{"formula": "Ca₃Ir₄Si₄", "sg": "I4̄3m, cubic", "xc": "r2SCAN", "minimum Ir–Si interatomic distance [Å]": 2.28, "minimum Ca–Si interatomic distance [Å]": 3.04}
{"formula": "BaIn₂NiPt", "sg": "P4/nmm, tetragonal", "xc": "r2SCAN", "minimum Ni–In interatomic distance [Å]": 2.59, "minimum Pt–In interatomic distance [Å]": 2.76, "minimum Ba–Ni interatomic distance [Å]": 3.44}
{"formula": "Co3FeO8", "sg": "Cc", "xc": "r2SCAN+U", "minimum Co–O interatomic distance [Å]": 1.82, "minimum Fe–O interatomic distance [Å]": 1.87}
{"formula": "AuKNaSb", "sg": "Amm2, orthorhombic", "xc": "r2SCAN+rVV10", "minimum Au–Sb interatomic distance [Å]": 2.66, "minimum K–Sb interatomic distance [Å]": 3.36, "minimum Na–Sb interatomic distance [Å]": 3.37}
{"formula": "Nb₄NiSi", "sg": "P4/mcc, tetragonal", "xc": "r2SCAN", "nearest-neighbour Ni–Ni distance [Å]": 2.47, "nearest-neighbour Si–Si distance [Å]": 2.47, "minimum Nb–Ni interatomic distance [Å]": 2.61}
{"formula": "Cl₅I₃Pu₃", "sg": "Amm2, orthorhombic", "xc": "r2SCAN+rVV10", "minimum Pu–Cl interatomic distance [Å]": 2.76, "minimum Pu–I interatomic distance [Å]": 3.09}
{"formula": "K₂O₁₅Si₆Ti", "sg": "Cc, monoclinic", "xc": "r2SCAN", "minimum Si–O interatomic distance [Å]": 1.58, "minimum Ti–O interatomic distance [Å]": 1.93, "minimum K–O interatomic distance [Å]": 2.72}
{"formula": "CuGe₂LaMg", "sg": "I4̄m2, tetragonal", "xc": "r2SCAN", "nearest-neighbour Ge–Ge distance [Å]": 2.52, "minimum Cu–Ge interatomic distance [Å]": 2.60, "minimum Mg–Ge interatomic distance [Å]": 2.60, "minimum La–Ge interatomic distance [Å]": 3.28}
{"formula": "As₂AuBa₆N", "sg": "P2₁/c, monoclinic", "xc": "r2SCAN+rVV10", "minimum Ba–N interatomic distance [Å]": 2.66, "minimum Ba–Au interatomic distance [Å]": 3.23, "minimum Ba–As interatomic distance [Å]": 3.26}
{"formula": "Cs₂ITe", "sg": "Cmcm, orthorhombic", "xc": "r2SCAN+rVV10", "nearest-neighbour Te–Te distance [Å]": 3.22, "minimum Cs–Te interatomic distance [Å]": 3.61, "minimum Cs–I interatomic distance [Å]": 3.76}
{"formula": "AgAlY", "sg": "C2/m, monoclinic", "xc": "r2SCAN", "minimum Ag–Al interatomic distance [Å]": 2.62, "minimum Y–Ag interatomic distance [Å]": 3.12}
{"formula": "La3Al2Ge2", "sg": "Immm", "xc": "r2SCAN", "minimum Al–Ge interatomic distance [Å]": 2.54, "minimum La–Ge interatomic distance [Å]": 3.21, "minimum La–Al interatomic distance [Å]": 3.27}
{"formula": "Fe₄Ni₁₅W", "sg": "P4/mmm, tetragonal", "xc": "r2SCAN", "minimum Fe–Ni interatomic distance [Å]": 2.46, "nearest-neighbour Ni–Ni distance [Å]": 2.48, "minimum W–Ni interatomic distance [Å]": 2.50}
{"formula": "MnNa₂O₆Ru", "sg": "P2₁/c, monoclinic", "xc": "r2SCAN+U", "minimum Mn–O interatomic distance [Å]": 1.88, "minimum Ru–O interatomic distance [Å]": 1.90, "minimum Na–O interatomic distance [Å]": 2.29}
{"formula": "CeO₆OsSr₂", "sg": "P2₁/c, monoclinic", "xc": "r2SCAN", "minimum Os–O interatomic distance [Å]": 1.97, "minimum Ce–O interatomic distance [Å]": 2.23, "minimum Sr–O interatomic distance [Å]": 2.55}
{"formula": "Al₃CuPr", "sg": "I4mm, tetragonal", "xc": "r2SCAN", "minimum Cu–Al interatomic distance [Å]": 2.40, "minimum Pr–Al interatomic distance [Å]": 3.16}
{"formula": "AgCaF₆Ir", "sg": "P3̄1c, trigonal", "xc": "r2SCAN", "minimum Ir–F interatomic distance [Å]": 2.02, "minimum Ca–F interatomic distance [Å]": 2.27, "minimum Ag–F interatomic distance [Å]": 2.44}
{"formula": "Cu₂Sc₃Zn₇", "sg": "R3̄m, rhombohedral", "xc": "r2SCAN", "minimum Cu–Zn interatomic distance [Å]": 2.49, "nearest-neighbour Zn–Zn distance [Å]": 2.53, "minimum Sc–Cu interatomic distance [Å]": 2.96, "minimum Sc–Zn interatomic distance [Å]": 2.97}
{"formula": "LiRhP", "sg": "P4/nmm", "xc": "r2SCAN", "minimum Rh–P interatomic distance [Å]": 2.36, "minimum Li–P interatomic distance [Å]": 2.53}
{"formula": "Al₈CaMn₄", "sg": "I4/mmm, tetragonal", "xc": "r2SCAN", "minimum Mn–Al interatomic distance [Å]": 2.59, "minimum Ca–Al interatomic distance [Å]": 3.06}
{"formula": "CeFrTe₃Zn", "sg": "Cmcm, orthorhombic", "xc": "r2SCAN+rVV10", "minimum Zn–Te interatomic distance [Å]": 2.64, "minimum Ce–Te interatomic distance [Å]": 3.15, "minimum Fr–Te interatomic distance [Å]": 3.88}
{"formula": "La5V3O7Se6", "sg": "Pmmn", "xc": "r2SCAN", "minimum V–O interatomic distance [Å]": 1.81, "minimum La–O interatomic distance [Å]": 2.36, "minimum V–Se interatomic distance [Å]": 2.53}
{"formula": "CsBa2SnS4Cl", "sg": "I4/mcm", "xc": "r2SCAN+rVV10", "minimum Sn–S interatomic distance [Å]": 2.39, "minimum Ba–S interatomic distance [Å]": 3.10, "minimum Ba–Cl interatomic distance [Å]": 3.27, "minimum Cs–Cl interatomic distance [Å]": 3.55}
{"formula": "FeNiPt", "sg": "Cc, monoclinic", "xc": "r2SCAN", "minimum Fe–Ni interatomic distance [Å]": 2.55, "minimum Ni–Pt interatomic distance [Å]": 2.57}
{"formula": "Cu₂Na₂Se₄U", "sg": "C2/m, monoclinic", "xc": "r2SCAN", "minimum Cu–Se interatomic distance [Å]": 2.44, "minimum U–Se interatomic distance [Å]": 2.83, "minimum Na–Se interatomic distance [Å]": 3.01}
{"formula": "Nd5Cu5O13", "sg": "P2/m", "xc": "r2SCAN", "minimum Cu–O interatomic distance [Å]": 1.88, "minimum Nd–O interatomic distance [Å]": 2.48}
{"formula": "Cl₆Fr₂GaIn", "sg": "Fm3̄m, cubic", "xc": "r2SCAN+rVV10", "minimum In–Cl interatomic distance [Å]": 2.53, "minimum Ga–Cl interatomic distance [Å]": 2.83, "minimum Fr–Cl interatomic distance [Å]": 3.79}
{"formula": "AsCoSc₂", "sg": "Amm2, orthorhombic", "xc": "r2SCAN", "minimum Co–As interatomic distance [Å]": 2.53, "minimum Sc–Co interatomic distance [Å]": 2.68}
{"formula": "FeGaGd₃S₇", "sg": "P6₃, hexagonal", "xc": "r2SCAN", "minimum Ga–S interatomic distance [Å]": 2.24, "minimum Fe–S interatomic distance [Å]": 2.48, "minimum Gd–S interatomic distance [Å]": 2.78}
{"formula": "Ca₃Ga₈Pd₃", "sg": "Immm, orthorhombic", "xc": "r2SCAN", "minimum Pd–Ga interatomic distance [Å]": 2.56, "minimum Ca–Pd interatomic distance [Å]": 3.07, "minimum Ca–Ga interatomic distance [Å]": 3.09}
{"formula": "Y2In2Ga", "sg": "C2/m", "xc": "r2SCAN", "minimum In–Ga interatomic distance [Å]": 2.75, "minimum Y–In interatomic distance [Å]": 3.11}
{"formula": "N₂PSnTi₄", "sg": "P6̄m2, hexagonal", "xc": "r2SCAN", "minimum Ti–N interatomic distance [Å]": 2.10, "minimum Ti–P interatomic distance [Å]": 2.49, "minimum Ti–Sn interatomic distance [Å]": 2.93}